Calculated properties

crystal & system & theory & remark & result \\
\hline
clean C54-TiSi2(001) surface & reaction C4H9S* → C4H8 + SH* at a full inhibitor layer of butanethiol (bound by BuSH → C4H9S* + H*; 5.1 per nm²), 1.57 nm² periodic slab model & transition-state theory on rev-vdW-DF2//r2SCAN+rVV10 & r2SCAN+rVV10 missed its lab check on layers' densities and losses; the slab has a lower form; with estimated vibrations & Arrhenius parameter Ea for the forward rate constant at 250 °C 1.53 eV; base-10 logarithm of the forward rate constant in s⁻¹ at 250 °C -1.1; log10 of the back-reaction rate constant in s⁻¹ at 250 °C 7.9 \\
clean (110) surface of tungsten & reaction MoOCl4 → MoOCl3* + Cl* at a full inhibitor layer of butanethiol (bound by BuSH → C4H9S* + ½ H2; 6.1 per nm²), 1.48 nm² periodic slab model & optB88-vdW//r2SCAN+rVV10 & not checked against measurements; the inhibitors move aside, over an unknown barrier & reaction energy to the adsorbed products, relative to the separated reactants -0.37 eV \\
a-HfO2 with a surface OH coverage of 6.7 per nm² & reaction O-H* + InMe3 → O-InMe2* + CH4 (InMe3 = trimethylindium) at a full inhibitor layer of (dimethylamino)trimethylsilane (bound by SiMe3(NMe2) + H* → SiC3H9* + C2H7N; 2.5 per nm²), less one molecule per cell,, 1.19 nm² supercell, gas pressure 10 Pa & transition-state theory on r2SCAN+rVV10 & not checked against measurements; one patch of a glass that a learned potential made; with estimated vibrations & Arrhenius activation energy of the reaction from the adsorbed state at 250 °C 0.86 eV; log10(A / s⁻¹) for the reaction from the adsorbed state at 250 °C 13.2; log10 k_fwd (k_fwd in s⁻¹, adsorbed reactant) at 250 °C 4.9; log10 of the back-reaction rate constant in s⁻¹ at 250 °C 4.2; log10 of the reactive sticking coefficient at 250 °C -3.2 \\
Si0.5Ge0.5(100) with Si-OH and Ge-H on every dimer, zigzagging between the two sides of the row & reaction Ge-H* + MoOCl4 → Ge-Cl* + MoHOCl3, 1.22 nm² periodic slab model & HSE06-D3(BJ)//r2SCAN+rVV10 & r2SCAN+rVV10 missed its lab check on barriers; an electron probably moves on adsorption; one random arrangement of the alloy & ΔE‡ (from the adsorbed state) 1.11 eV \\
a-Al2O3 with a surface OH coverage of 7.2 per nm² & reaction O-[C3H9Si]* + MoO2(acac)2 → O-MoO(acac)2(O[C3H9Si])* (MoO2(acac)2 = bis(acetylacetonato)dioxomolybdenum) at a full inhibitor layer of (dimethylamino)trimethylsilane (bound by SiMe3(NMe2) + H* → SiC3H9* + C2H7N; 2.7 per nm²), less one molecule per cell,, 1.11 nm² periodic slab model & r2SCAN+rVV10 & not checked against measurements; one patch of a glass that a learned potential made; the slab has a lower form & reaction energy to the adsorbed products, relative to the separated reactants -1.12 eV \\
OH-terminated disordered RuO2 layer on Ru(0001) at 3.8 OH/nm², modelling native ruthenium oxide & reaction O-H* + Hf(NMe2)4 → O-Hf(NMe2)3* + HNMe2 (Hf(NMe2)4 = tetrakis(dimethylamido)hafnium) at a full inhibitor layer of 3-hexyne (bound by hexyne → C6H10*; 0.6 per nm²), 1.57 nm² supercell, gas pressure 10 Pa & transition-state theory on rev-vdW-DF2//r2SCAN+rVV10 & not checked against measurements; an unconfirmed saddle; its electronic state is in doubt; one patch of a glass that a learned potential made; with estimated vibrations & Arrhenius activation energy of the reaction from the adsorbed state at 250 °C 0.65 eV; log10 k_fwd (k_fwd in s⁻¹, adsorbed reactant) at 250 °C 6.8; log10 of the back-reaction rate constant in s⁻¹ at 250 °C 4.6; log10 of the reactive sticking coefficient at 250 °C 0.0 \\
clean (0001) surface of cobalt & reaction MoO2Cl2 → MoOCl2* + O* at a full inhibitor layer of butylphosphonic acid (bound by BuPO3H2 → PC4H10O3* + ½ H2; 5.4 per nm²), 1.47 nm² supercell, gas pressure 10 Pa & transition-state theory on r2SCAN+rVV10 & not checked against measurements; a higher saddle may lie on the way; an unconfirmed saddle; the inhibitors move aside, over an unknown barrier; the product can fall back, so it assumes a further step that takes 1 s; the top may be a constrained point on the way into the layer; with estimated vibrations & common logarithm of the net per-site reaction rate in s⁻¹ at 250 °C, competition from other reactions ignored -23.4; common logarithm of the net per-site reaction rate in s⁻¹ at 400 °C, competition from other reactions ignored -18.6; common logarithm of the net per-site reaction rate in s⁻¹ at 550 °C, competition from other reactions ignored -17.4 \\
amorphous SiO2 with 4.1 OH per nm² & reaction O-H* + Ru(EtCp)2 → O-Ru(EtCp)* + EtCpH (Ru(EtCp)2 = bis(ethylcyclopentadienyl)ruthenium) at a full inhibitor layer of butyl(dimethylamino)dimethylsilane (bound by SiMe2(nBu)(NMe2) + H* → SiC6H15* + C2H7N; 2.1 per nm²), 1.45 nm² cell, gas at 10 Pa & transition-state theory on optB88-vdW//r2SCAN+rVV10 & not checked against measurements; one patch of a glass that a learned potential made; the separated products may be too high; the slab has a lower form; with estimated vibrations & log10 k_des (k_des in s⁻¹) for the gaseous product at 250 °C 11.8 \\
bare Pt(111) & reaction C6H15O3Si* → C6H14O3Si + H* at a full inhibitor layer of trimethoxy(propyl)silane (bound by Si(nPr)(OMe)3 → SiC6H15O3* + ½ H2; 1.8 per nm²), 1.67 nm² cell & transition-state theory on optB88-vdW//r2SCAN+rVV10 & r2SCAN+rVV10 missed its lab check on layers' densities and losses; the loss may only thin the layer & common logarithm of the net per-site reaction rate in s⁻¹ at 150 °C, competition from other reactions ignored -0.7; common logarithm of the net per-site reaction rate in s⁻¹ at 250 °C, competition from other reactions ignored 3.5; common logarithm of the net per-site reaction rate in s⁻¹ at 350 °C, competition from other reactions ignored 6.3; common logarithm of the net per-site reaction rate in s⁻¹ at 450 °C, competition from other reactions ignored 8.3 \\
bare TiN(100) & reaction MoO2Cl2 → MoO2Cl2* (between the inhibitors) at a full inhibitor layer of isopropanol (bound by iPrOH → C3H7O* + ½ H2; 5.0 per nm²), less one molecule per cell,, 1.78 nm² cell, gas at 10 Pa & transition-state theory on r2SCAN+rVV10 & not checked against measurements; a lower path may exist; from a constrained structure, not a true saddle; the top may be a constrained point on the way into the layer; with estimated vibrations & common logarithm of the net per-site reaction rate in s⁻¹ at 250 °C, competition from other reactions ignored 2.6; common logarithm of the net per-site reaction rate in s⁻¹ at 400 °C, competition from other reactions ignored 4.1; common logarithm of the net per-site reaction rate in s⁻¹ at 550 °C, competition from other reactions ignored 3.8 \\
clean (10-10) surface of ruthenium & tetrakis(dimethylamido)hafnium adsorbed on a full inhibitor layer of (dimethylamino)trimethylsilane (bound by SiMe3(NMe2) → SiC5H14N* + ½ H2; 2.2 per nm²), less one molecule per cell,, 0.92 nm² periodic slab model & transition-state theory on rev-vdW-DF2//r2SCAN+rVV10 & not checked against measurements; crowded by its periodic images; its electronic state is in doubt; r2SCAN+rVV10's magnetism here may be an artefact; with estimated vibrations & Arrhenius activation energy of molecular desorption at 250 °C 1.00 eV; log10 of the molecular desorption rate constant in s⁻¹ at 150 °C 7.2; log10 of the molecular desorption rate constant in s⁻¹ at 250 °C 9.5; log10 of the molecular desorption rate constant in s⁻¹ at 350 °C 11.0 \\
clean (110) surface of copper & reaction MoCl5 → MoCl5* (between the inhibitors) at a full inhibitor layer of aniline (bound by aniline → C6H6N* + ½ H2; 3.7 per nm²), 1.08 nm² supercell, gas pressure 10 Pa & transition-state theory on optB88-vdW//r2SCAN+rVV10 & not checked against measurements; each molecule is taken to wait as the bound ion; from a constrained structure, not a true saddle; the adsorbed precursor is ionized, so this holds only at about one per cell; the product can fall back, so it assumes a further step that takes 1 s; the top may be a constrained point on the way into the layer; with estimated vibrations & common logarithm of the net per-site reaction rate in s⁻¹ at 250 °C, competition from other reactions ignored -3.5; common logarithm of the net per-site reaction rate in s⁻¹ at 400 °C, competition from other reactions ignored -5.8; common logarithm of the net per-site reaction rate in s⁻¹ at 550 °C, competition from other reactions ignored -7.4 \\
amorphous Si3N4 with surface densities of 4.3 NH2 and 4.3 NH per nm² & reaction [C2H4S2]H* + Ru(EtCp)2 → [C2H4S2]Ru(EtCp)* + EtCpH (Ru(EtCp)2 = bis(ethylcyclopentadienyl)ruthenium) at a full inhibitor layer of 1,2-ethanedithiol (bound by ethanedithiol + NH2* → C2H5S2* + NH3; 3.4 per nm²), less one molecule per cell,, 1.16 nm² supercell, gas pressure 10 Pa & transition-state theory on optB88-vdW//r2SCAN+rVV10 & not checked against measurements; its edge-sharing tetrahedra may be unusually reactive; one patch of a glass that a learned potential made; the reference layer relaxed to a lower form; the slab has a lower form; with estimated vibrations & Arrhenius desorption energy E_des of the gaseous product, T = 250 °C 2.01 eV; log10 k_des (k_des in s⁻¹) for the gaseous product at 250 °C -0.9 \\
a-TiO2 with a surface OH coverage of 4.1 per nm² & reaction Mo(C6H6)2 → Mo(C6H6)* + C6H6, 1.46 nm² periodic slab model & optB88-vdW//r2SCAN+rVV10 & not checked against measurements; its electronic state is in doubt; one patch of a glass that a learned potential made & energy cost of desorbing the volatile by-product 0.67 eV \\
germanium (100) surface, 2×1 dimer reconstruction, with one hydrogen atom on each dimer atom & reaction Mo(CO)6 → Mo(CO)5* + CO, 1.28 nm² periodic slab model & r2SCAN+rVV10 & - & dTS(Mo–C) of the bond cleaved in the reaction 3.04 angstrom; lower bound on the saddle-point imaginary frequency 84 cm-1; ZPE(TS) − ZPE(separated reactants) -0.04 eV \\
Cu2O(100) with 5.6 bridging OH per nm² (a model of copper's native oxide), carrying the product of O-H* + Ru(EtCp)(dmpd) → O-Ru(EtCp)* + Hdmpd & reaction Ru(EtCp)* + H2 → RuH* + EtCpH, 1.43 nm² cell & optB88-vdW//r2SCAN+rVV10 & not checked against measurements; the precursor's own reaction is doubtful & reaction energy to the adsorbed products, relative to the separated reactants 0.04 eV; reaction energy including product desorption, relative to the separated reactants 2.76 eV; energy cost of desorbing the volatile by-product 2.72 eV \\
bare TiC(100) & RuO4 adsorbed, 1.21 nm² cell & transition-state theory on optB88-vdW//r2SCAN+rVV10 & not checked against measurements; a structure isn't fully relaxed & Arrhenius activation energy of molecular desorption at 250 °C 4.05 eV; log10 of the molecular desorption rate constant in s⁻¹ at 150 °C -29.8; log10 of the molecular desorption rate constant in s⁻¹ at 250 °C -20.5; log10 of the molecular desorption rate constant in s⁻¹ at 350 °C -14.3; log10 of the molecular desorption rate constant in s⁻¹ at 450 °C -9.8 \\
amorphous MoO3, OH coverage 4.1 nm⁻² (native MoOx model) & reaction C4H12NSi* + H2 → C4H13NSi + H* at a full inhibitor layer of bis(dimethylamino)dimethylsilane (bound by SiMe2(NMe2)2 + H* → SiC4H12N* + C2H7N; 2.0 per nm²), 1.46 nm² periodic slab model & optB88-vdW//r2SCAN+rVV10 & r2SCAN+rVV10 missed its lab check on layers' densities and losses; from a constrained structure, not a true saddle; one patch of a glass that a learned potential made & ΔE‡ (from the adsorbed state) 1.75 eV; transition-state energy relative to the separated reactants 1.57 eV \\
Si(100)-2×1 fully covered by H–Si–Si–NH2 dimers with the same orientation along the row & reaction [C4H9S]* + MoCl5 → Cl* + [C4H9S]MoCl4 at a full inhibitor layer of butanethiol (bound by BuSH + NH2* → C4H9S* + NH3; 3.4 per nm²), 1.18 nm² supercell, gas pressure 10 Pa & transition-state theory on r2SCAN+rVV10 & not checked against measurements; with estimated vibrations & log10(A / s⁻¹) for the reaction from the adsorbed state at 400 °C 10.6; log10 k_fwd (k_fwd in s⁻¹, adsorbed reactant) at 400 °C 2.2 \\
clean (110) surface of molybdenum & reaction Mo(CO)6 → Mo(CO)6* (between the inhibitors) at a full inhibitor layer of pyridine (bound by pyridine → C5H4N* + ½ H2; 4.6 per nm²), less one molecule per cell,, 1.54 nm² supercell, gas pressure 10 Pa & transition-state theory on optB88-vdW//r2SCAN+rVV10 & not checked against measurements; from a constrained structure, not a true saddle; the top may be a constrained point on the way into the layer; with estimated vibrations & log10 k_fwd (k_fwd in s⁻¹, adsorbed reactant) at 250 °C 7.5 \\
clean (111) surface of rhodium & HfCl4 adsorbed on a full inhibitor layer of (dimethylamino)trimethylsilane (bound by SiMe3(NMe2) → SiC5H14N* + ½ H2; 2.0 per nm²), less one molecule per cell,, 0.99 nm² periodic slab model & transition-state theory on rev-vdW-DF2//r2SCAN+rVV10 & not checked against measurements; its electronic state is in doubt; r2SCAN+rVV10's magnetism here may be an artefact; with estimated vibrations & Arrhenius activation energy of molecular desorption at 250 °C 1.97 eV; log10 of the molecular desorption rate constant in s⁻¹ at 150 °C -6.0; log10 of the molecular desorption rate constant in s⁻¹ at 250 °C -1.5; log10 of the molecular desorption rate constant in s⁻¹ at 350 °C 1.5 \\
hydroxylated monoclinic ZrO2(-111), with 4.5 bridging OH per nm², carrying the product of O-H* + Mo(NMe2)4 → O-Mo(NMe2)3* + HNMe2 & reaction Mo(NMe2)3* + H2 → MoH(NMe2)2* + HNMe2 (with further changes of bonds), 1.33 nm² supercell, gas pressure 10 Pa & transition-state theory on rev-vdW-DF2//r2SCAN+rVV10 & not checked against measurements; a barrierless path may exist; the precursor's own reaction is doubtful & log10 of the reactive sticking coefficient at 250 °C -11.4 \\
native cobalt oxide, modelled as wurtzite CoO(0001) with 5.7 bridging OH/nm² & reaction [C6H6N]* + Ru(tmm)(CO)3 → [C6H6N]Ru(tmm)(CO)2* + CO (Ru(tmm)(CO)3 = tricarbonyl(trimethylenemethane)ruthenium) at a full inhibitor layer of aniline (bound by aniline + OH* → C6H6N* + H2O; 3.6 per nm²), less one molecule per cell,, 1.40 nm² periodic slab model & optB88-vdW//r2SCAN+rVV10 & not checked against measurements; a higher saddle may lie on the way; from a constrained structure, not a true saddle; the constraint may raise the top; this method nearly closes the oxide's gap & transition-state energy relative to the separated reactants 2.85 eV; ΔE‡ (from the adsorbed state) 3.65 eV \\
amorphous Ta2O5 carrying chemisorbed O-Ru(EtCp)* (from Ru(EtCp)(NC4H4) + O-H*, pyrrole eliminated), 4.7 OH per nm² & reaction Ru(EtCp)* + H2 → RuH* + EtCpH, 1.27 nm² supercell, gas pressure 10 Pa & transition-state theory on HSE06-D3(BJ)//r2SCAN+rVV10 & not checked against measurements; one patch of a glass that a learned potential made; the slab has a lower form & Arrhenius desorption energy E_des of the gaseous product, T = 250 °C 2.11 eV; log10 k_des (k_des in s⁻¹) for the gaseous product at 250 °C -1.5 \\
bare CoSi2(111) slab with a Si-Co-Si top trilayer & tricarbonyl(trimethylenemethane)ruthenium adsorbed, 1.10 nm² periodic slab model & r2SCAN+rVV10 & a lower, reacted state exists; includes a rearrangement of the surface; the adsorbed molecule has a nearly broken bond & closest Ru···Si contact, Ru of the molecule to Si of the surface 2.25 angstrom; closest C···Si contact, C of the molecule to Si of the surface 1.94 angstrom; closest C···Co contact, C of the molecule to Co of the surface 1.95 angstrom; maximum fractional increase in the molecule's Ru-C bond length upon adsorption 43 %; Bader charge of the adsorbate -1.92 e \\
rutile SnO2(110) bearing 4.7 on-top (terminal) OH and 4.7 bridging OH per square nanometre & reaction O-H* + HfCp(NMe2)3 → O-Hf(NMe2)3* + CpH (with further changes of bonds; HfCp(NMe2)3 = (cyclopentadienyl)tris(dimethylamido)hafnium), 1.29 nm² supercell, gas pressure 10 Pa & transition-state theory on HSE06-D3(BJ)//r2SCAN+rVV10 & r2SCAN+rVV10 missed its lab check on sticking probabilities; a higher saddle may lie on the way; a lower path may exist; an electron probably moves on adsorption; sensitive to the slab's thickness; with estimated vibrations & log10 k_fwd (k_fwd in s⁻¹, adsorbed reactant) at 250 °C 0.6 \\
bare TaN(100) (cubic, distorted) & reaction pyridine → C5H4N* + H* (by C-H scission, with the H going to the surface's N), 1.54 nm² periodic slab model & r2SCAN+rVV10 & a structure isn't fully relaxed; the ideal slab's distortion is peculiar to this cell & q_Bader of the reacting Ta atom at the transition state 1.95 e; q_Bader of the reacting N atom at the transition state -1.57 e; q_Bader of the reacting C atom at the transition state -0.04 e; q_Bader of the reacting H atom at the transition state 0.42 e \\